Simulation summary

crystal; space group; case; theory; remark; surface energy [J/m²]
InNaSb4; F222, #22; (010) slab; r²SCAN+rVV10; may be polar; 0.42
LiCaPO4; P31c; (10-11) surface, another cut; PBEsol; may be polar; 0.82
A7 Sb; -; (02-21) slab; r²SCAN+rVV10; -; 0.42
CuMgAs; I-4c2, #120; (100) slab; r²SCAN; may be polar; 0.87
Hf6ON2; P-31m, #162; (0001) slab; r²SCAN; -; 2.08
KSbSe2; Cc, #9; (310) slab; r²SCAN+rVV10; may be polar; 0.26
SrCu2S2; P-3m1; (01-11) surface; r²SCAN; -; 0.30
Sn3GaInMg3Sb8; P-4, #81; (110) slab; r²SCAN; may be polar; 0.62